DFT results

Task: estimate the RPBE ΔSCF on r2SCAN+rVV10 geometries result for a surface Ti atom (bonded to 5 N, and to Cl of the adsorbate; level with the adsorbate-free surface's top heavy atom; one of 4 alike) beside intact adsorbed MoCl5 on bare TiN(100) (coverage 0.86 per nm²) (remark: its lab check passed, but had no case like this; may be in another magnetic state; may include a change of magnetic state).
Answer: Ti 2p3/2 relative binding energy (substrate line set to zero) -0.05 eV

Task: estimate the HSE06 result for interstitial Si inside the layer in free-standing monolayer 2H-WSe2 (remark: the same atoms are lower as another defect; not checked against measurements).
Answer: formation energy when neutral (from diamond-structure Si) 3.75 eV